Computed values

r²SCAN-D4/SMD//B3LYP-D4 run on aqueous cleavage of the Si-O bond of Si(OH)3-OAl(OH)3⁻ (a cluster model of a silicate of Al) by water (helped by H3PO4), 3 additional explicit H₂O, etchant at 1 mol L⁻¹, associative reaction path (remark: this method missed its lab check; the change with temperature is unreliable; the metal has fewer neighbors than in many solids, so may react far more easily than its film; the metal may hold too few waters; forms with a further bridge, which can be much lower, were left out) finished: lg(k/s⁻¹) per bond from Eyring theory at 80 °C and c(etchant) = 1 mol/L = 2.6, lg(k/s⁻¹) per bond from Eyring theory at 160 °C and c(etchant) = 1 mol/L = 3.6
PBE0-D3(BJ) on r²SCAN+rVV10 geometries run on amorphous Y2O3, one N2 molecule, at one cell's bottleneck, in a ring of 4 Y and 4 O atoms, centred 1.33 Å from the nearest atom of the undisturbed glass, closest contact N to O 2.00 Å (remark: not checked against measurements; a learned potential made the glass; bonds of the glass change; the gas is partly an ion, which semilocal DFT favours; a lower path may be missing; counted from a lower form of the glass) finished: E_TS − E_min for diffusion (TS: highest point of the easiest path through the glass, min: lowest-energy site) = 3.22 eV
rev-vdW-DF2//r²SCAN+rVV10 run on fluorine-terminated m-ZrO2(-111) with a F surface density of 18.0 nm⁻², ligand transfer F* + SiHCl(CH3)2 → H* + SiFCl(CH3)2, which hands H to a top Zr atom (originally bonded to 5 F and 3 O), 1.33 nm^2 surface supercell (remark: not checked against measurements; the starting site has a lower form; the surface is metastable, as it has a lower form) finished: binding energy of the reactant on the surface before reaction (negative if bound) = -0.50 eV, ΔE_rxn (separated reactants → adsorbed products, before desorption) = 0.27 eV, ΔE (separated reactants → separated products, most stable surface structure found) = 0.32 eV
transition-state theory on RPBE with r²SCAN+rVV10's prefactor run on single Hf adatom at a triangular-microfacet step edge (B step) on the (111) face of Cu (remark: the same calculation in r2SCAN+rVV10 missed its lab check on barriers; the adatom is metastable, as it's lower once it enters or rearranges the surface) finished: hopping rate per path for step descent at 25 °C = 5.3e-06 s⁻¹, hopping rate per path for step descent at 100 °C = 0.016 s⁻¹, hopping rate per path for step descent at 250 °C = 150 s⁻¹, hopping rate per path for step descent at 400 °C = 24000 s⁻¹
r2SCAN meta-GGA run on non-crystalline In–Ga–Zn oxide with [In]:[Ga]:[Zn] = 1:3:2, Zn atom (with a share of the trapped electrons; neighbours O at 1.97, 1.98 and 2.19 Å; nearest metal In at 2.62 Å; 2.77 Å from the defect) at interstitial H (charge -1; as a hydroxyl; nearest metals Zn at 2.4 Å, Ga at 2.4 Å, In at 2.7 Å, Zn at 2.8 Å and Zn at 2.8 Å) (remark: a learned potential made the glass; metals trap two of the electrons, and in HSE06 such forms are almost never as stable as charge +1) finished: additional s electron count in the atom's sphere compared with its defect-free value = 0.07
r²SCAN+rVV10 run on perovskite cell of 8 BaTiO3 units with co-substitution of 2 Ba by Sr and 2 Ti by Hf, one SQS supercell relaxed to zero stress, Cm symmetry (remark: not checked against measurements) finished: effective CN of Ba atoms = 11.9, largest Ba displacement magnitude u_max from ideal positions = 0.11 Å, mean Ti–X distance (X = bonded atom) = 1.937 Å, length of the shortest bond to any titanium atom = 1.835 Å, effective CN of Ti atoms = 5, largest Ti displacement magnitude u_max from ideal positions = 0.21 Å
RPBE + harmonic transition-state theory on rescaled r²SCAN geometries and vibrations run on Ni2Al3 intermetallic in P-3m1, chlorine diffusing interstitially, in the (001) plane, along the fastest axis (remark: not checked against measurements; the lowest interstitial has a host atom off its site, which may take a high barrier to reach; in the undisturbed crystal it would dissolve less, bind to vacancies much more strongly and perhaps move faster; the barrier for three-dimensional diffusion is at rougher settings; one hop wasn't confirmed by a DFT saddle, so a barrier may be higher; reaching this path from the most stable site may cost more) finished: common logarithm of the diffusion constant in m² s⁻¹ at 100 °C = -20.5, common logarithm of the diffusion constant in m² s⁻¹ at 400 °C = -14.5, common logarithm of the diffusion constant in m² s⁻¹ at 800 °C = -11.8, activation energy for diffusion from the Arrhenius slope at 400 °C = 0.99 eV, log10 of the diffusion pre-exponential factor D_0 (m²/s) at 400 °C = -7.1
PBEsol on HSE06 geometries run on zinc oxide, nitrogen-for-oxygen substitution next to a copper-for-zinc substitution, charge -1, spin 1/2, about C3v symmetry, nucleus: Zn with 1 N at 1.92 Å and 3 O at 2.01 to 2.03 Å, 3.09 Å from the atom with the most spin, mean of 3 alike (remark: the isotropic part lacks core polarization) finished: isotropic part of the zinc-67 hyperfine coupling = -4.09 MHz, ⁶⁷Zn dipolar hyperfine coupling T (A∥ = a_iso + 2T) = -1.67 MHz
RPBE-D3//r²SCAN+rVV10 run on SiHMe3 adsorbed on α-cristobalite SiO2(101) with 4.9 F per nm², coverage 0.61 per nm², intact (remark: not checked against measurements) finished: electronic adsorption energy ΔE_ads, exothermic negative = -0.38 eV
r2SCAN meta-GGA run on amorphous In-Ga-Zn oxide (In:Ga:Zn = 3:1:1), O atom (bonded to 3 In and 1 Ga; 2.78 Å from the defect) at an O vacancy with one H 4.0 Å away (charge -1; as H on metal; the missing O was bonded to 2 In and 2 Zn; the metals nearest to the vacant site are Ga at 1.6 Å, In at 1.6 Å, Zn at 2.1 Å, Ga at 3.2 Å and Zn at 3.4 Å) (remark: not checked against measurements; a learned potential made the glass; it may ionize in a larger cell; metals trap two of the electrons, and in HSE06 such forms are almost never as stable as charge +1; without the cell's charged background, about 0.2 eV higher per unit of positive charge; with the core hole its sign may differ) finished: O 1s binding energy shift without final-state effects, relative to the O average in the defect-free film = -0.15 eV, initial-state ΔBE(O 1s) vs. the same atom without the defect = -0.01 eV
DFT (PBEsol) run on single Mo adatom on a coherently strained Cu bilayer on a substrate of Pt(111) (remark: the adatom is metastable, as it's lower once it enters or rearranges the surface; it's partly embedded in the top layer; functionals disagree on its spin; the added element's arrangement is assumed) finished: minimum adatom–Cu distance in the ground-state adsorption geometry = 2.41 Å, adsorption height at the most stable site, measured from the clean surface's topmost atom = 0.77 Å, q_Bader at the most stable adsorption site = 0.44 e, Hirshfeld spin moment (absolute value) of the adsorbed atom at its global-minimum adsorption site = 1.98 Bohr magnetons
TASK on r²SCAN geometries run on Hf-doped GaN (P63mc, 1.39% of Ga sites substituted, 6.1×10²⁰ cm⁻³), periodic dopants in the neutral charge state, lattice vectors of the r2SCAN-relaxed undoped host, spin-orbit effects omitted (remark: not checked against measurements) finished: Fermi level referenced to the CBM in the charged, jellium-compensated undoped cell with as many conduction electrons = 0.947 eV
RPBE//r²SCAN+rVV10 run on clean germanium (001) surface with a 2×1 reconstruction, neutral Pb atom on Ge's site, periodic surface cell, 1.28 nm² (remark: r2SCAN+rVV10 missed its lab check; includes a rearrangement of the surface) finished: E_seg(9→3), site below a dimer row, negative = favourable = -0.29 eV, E_seg, 9th → 4th layer, under a dimer row (negative if favorable) = -0.09 eV
r²SCAN ΔSCF on r²SCAN+rVV10 geometries run on bare (111)-oriented rhodium surface, W atom (in Cl2OW; bonded to O and 2 Cl, and to 2 Rh of the surface) of reacted WOCl4 (split into Cl2OW (on Rh) and 2 × Cl (on Rh)), surface coverage 1.01 nm⁻² (remark: not checked against measurements; other products may be lower; less sure for a transition metal in a compound) finished: E_B(W 4f7/2) + φ(adsorbate-free surface) − E_B(W 4f7/2 of gaseous WOCl4, site bonded to O and 4 Cl) = -4.88 eV, initial-state part of the W 4f7/2 shift (relative to W bonded to O and 4 Cl in gaseous WOCl4, after adding the adsorbate-free surface's work function) = -1.70 eV, final-state (screening) part of the W 4f7/2 shift (relative to W bonded to O and 4 Cl in gaseous WOCl4, after adding the adsorbate-free surface's work function) = -3.18 eV
HSE06 at r²SCAN's lattice run on 4H-silicon carbide, vanadium-for-silicon substitution next to a sulfur-for-carbon substitution, 4H polytype, charge 0, Cs but nearly C3v symmetry, atom: the defect's S, with 3 Si and 1 V as neighbours finished: highest local vibrational mode (LVM) frequency with only this atom allowed to move = 410 1/cm
r²SCAN+rVV10 run on Zn+Si co-substituted rocksalt Al0.67Sc0.33N (cation-site fractions: 8.33% Zn, 8.33% Si), σ = 0, single SQS configuration, Al24Sc16Si4Zn4N48 finished: average effective coordination number of Si = 5.5, average length of bonds to Si = 1.960 Å, average effective coordination number of N = 5.5, average length of bonds to N = 2.082 Å
PBE0-D3(BJ)/SMD//B3LYP-D4 run on NH3-assisted hydrolysis of the Si–Si bond in the silicon cluster model Si(SiH3)3-SiH3 in aqueous solution, 3 additional explicit H₂O, etchant at 1 mol L⁻¹, associative reaction path (remark: this method missed its lab check) finished: ΔG‡ at 25 °C (maximum rise in G from the reactants or any prior minimum) = 106.6 kJ/mol, lg(k/s⁻¹) per bond from Eyring theory at 25 °C and c(etchant) = 1 mol/L = -5.9
DD-r²SCAN run on ZrSiO4 in I41/amd, Cl migration by the vacancy mechanism, path: the lowest for long-range travel, on O's site, paired with a vacancy of O, charge +1 (remark: not checked against measurements) finished: ΔP_min, lowest principal value of the transition-state elastic dipole tensor less the orientational average of the ground-state one (P > 0 for expansion) = -13.3 eV, ΔP_2 (ΔP_1 ≤ ΔP_2 ≤ ΔP_3), principal values of the saddle-point elastic dipole minus the orientation-averaged ground-state dipole, positive = expansive = -4.0 eV, maximum eigenvalue of the elastic dipole difference P_saddle − ⟨P_gs⟩, with ⟨ ⟩ the average over orientations (positive = expansive) = 14.1 eV
DD-RSH-CAM run on cubic dysprosium oxide, bromine-for-oxygen substitution (remark: a lower state may be missing; the host's gap may be too wide; this method missed its lab check; 4f levels left out) finished: (+/0) charge transition level above the VBM = 5.67 eV, (+/0) charge transition level below the CBM = 1.06 eV, (0/-) charge transition level above the VBM = 6.39 eV, (0/-) charge transition level below the CBM = 0.34 eV
LAK on r²SCAN geometries run on a-GaZnO (Ga:Zn = 5:1), Ga atom (bonded to 4 O; 2.31 Å from the defect) at an O vacancy (charge +2; the missing O was bonded to 3 Ga; nearest metals Ga at 1.9 Å, Ga at 2.2 Å, Ga at 2.3 Å, Ga at 3.0 Å and Ga at 3.5 Å) (remark: such values missed their lab check; a learned potential made the glass) finished: ⁷¹Ga QCC (C_Q) = 10.2 MHz
RPBE//rev-vdW-DF2 run on reaction MoCp(CO)2(NO)* → MoCp(CO)2* + NO* on Mo(110) precovered with 6.8 O per nm², cell cross-section 1.75 nm^2 (remark: an adsorbed state may be short-lived; only an estimate, as no saddle converged) finished: energy barrier for the surface reaction from the adsorbed initial state = 1.16 eV
LDA + Kubo-Greenwood on PBEsol geometries run on tungsten in Im-3m, argon atoms randomly occupying tungsten lattice sites, mean over directions with stationary atoms, 3.0 defects for every 100 sites of the host lattice (remark: spin-orbit coupling, which is left out, would probably raise it) finished: residual resistivity ρ_0 = 33.7 uOhm cm, specific residual resistivity of the defects ρ_0/c = 11 μΩ cm per % of sites
HSE06 hybrid DFT run on hexagonal lanthanum oxide, nitrogen-for-oxygen substitution next to a germanium-for-lanthanum substitution, charge +1, spin 1/2, on the O site with 4 La at a mean 2.39 Å, about C1 symmetry, nucleus: Ge with 3 O at 1.78 to 1.82 Å and 1 N at 1.83 Å, part of the defect, 1.83 Å from the atom with the most spin (remark: this charge is never the stable one; the isotropic part lacks core polarization) finished: isotropic ⁷³Ge hyperfine constant = 23.3 MHz, b(⁷³Ge) (hyperfine tensor with A∥ = a + 2b) = -0.61 MHz
r2SCAN meta-GGA run on gallium nitride, beryllium-for-gallium substitution next to an arsenic-for-nitrogen substitution, charge-state-specific ground-state geometry (remark: not checked against measurements) finished: Ω_rel for q = -1 with E_F at the valence-band maximum = 9.7 Å3, relaxation volume of the defect with charge -1, electron chemical potential at the CBM = 4.0 Å3, linear strain dependence of the formation energy under in-plane biaxial tension on (001), defect charge -1, Fermi level pinned at the valence band edge = -154 meV/%, strain derivative of the defect formation energy for uniaxial stress along [100] (tensile strain positive), charge state -1, E_F at the VBM, minimum over defect orientations = -63 meV/%, strain coefficient of the formation energy (tension positive) for uniaxial loading along [100] with free lateral relaxation, most positive over orientations, charge -1, Fermi level at E_V = -29 meV/%
DD-r²SCAN run on ordered Hf0.5Zr0.5O2 in Pc, sulfur-for-oxygen substitution, on the O sublattice with 2 Hf and 2 Zr neighbours, average bond length 2.19 Å, total magnetization 0 μB for q = +4 and 1 μB for q = +3, in a metastable structure at q = +3 (remark: it has rearranged away from the named sites; one charge is never the lowest (negative U); an unsure charge correction) finished: mass-weighted atomic displacement between the relaxed +4 and +3 charge states = 5.48 amu^½ Å, maximum ionic displacement between the +4 and +3 charge states = 0.69 Å
harmonic transition-state theory on RPBE//rev-vdW-DF2 run on reaction Co(CH2CHCH2)(CO)3* → Co(CH2CHCH2)(CO)2* + CO* on Co/Si-terminated CoSi(100) precovered with 15.4 H per nm², cell cross-section 1.56 nm^2 (remark: an adsorbed state may be short-lived; may be too fast, as any rise to the separated fragments isn't counted; the reactant is unbound in this method, so this means little) finished: log10(k_f/s⁻¹) at 200 °C = 12.3, log10(k_f/s⁻¹) at 300 °C = 12.6, log10(k_f/s⁻¹) at 400 °C = 12.8
r2SCAN meta-GGA run on MgZn3Se4 in P-43m, Y on Zn's site, an ordered alloy finished: Bader charge on Y for defect charge state q = +1 = 1.95 e
harmonic transition-state theory on rev-vdW-DF2 run on splitting of SiHCH3* into CH3* and SiH* on the scandium/silicon-terminated (010) face of ScSi (c the shortest axis, b the longest) (remark: this method missed its lab check on barriers) finished: log10(k_f/s⁻¹) at 200 °C = 8.1, log10(k_f/s⁻¹) at 300 °C = 9.0, log10(k_f/s⁻¹) at 400 °C = 9.7, log10(k_rev/s⁻¹) at 300 °C, per site at unit coverages = 5.3
PBEsol on r²SCAN+rVV10 geometries run on a free-standing (10-10) film of 6 cation layers cut from wurtzite (P63mc) GaN, 2×1 cell, bare, doped with 1 Sc for Ga per 33 Å² cell, dopants in the second cation layer (remark: the same calculation in r2SCAN+rVV10 missed its lab check) finished: segregation energy relative to the film midplane, with E_seg < 0 meaning segregation is favourable = -0.031 eV per Sc
a mean-field microkinetic model on optB88-vdW//rev-vdW-DF2 (worse than guessing on published processes) run on two-step (AB) thermal ALD of Ir on single-crystal Ir(111), A = Ir(CH2CHCH2)3, B = HCHO, doses: 10 Pa for 2 s then 100 Pa for 10 s, with 5 s purges (remark: this model missed its lab check; the precursor already loosens a ligand as it lands; the model has no sink for the precursor's carbon, so any that stays limits growth; self-limited growth, with solid C favoured) finished: net per-cycle Ir growth at 200 °C = 0.50 atoms/nm²
HSE06 hybrid DFT run on O_i in the interface region of Al2O3 on As-terminated In0.5Ga0.5As(001), 3.1 Å into the In0.5Ga0.5As from interface 1, the upper As-terminated (001) face of In0.5Ga0.5As against Al2O3, bonded to 1 As + 1 Ga at charge 0, bonded to 1 Al + 1 Ga at charge -2 (remark: one site in one model; one charge is only metastable; not converged with the cell's size; its depth differs with its charge; this method missed its lab check; includes rebonding) finished: ΔQ between the relaxed geometries of charge states 0 and -1 = 23.5 amu^½ Å
rev-vdW-DF2 run on CH3O* on p-cymene-precovered Ru(0001) (0.6 cymene/nm²), 1.59 nm² cell, cymene: p-cymene (remark: this method missed its lab check on clean surfaces; the clean surface's cell may differ in width) finished: adsorption energy penalty vs. the clean surface (positive = weaker binding) = 0.08 eV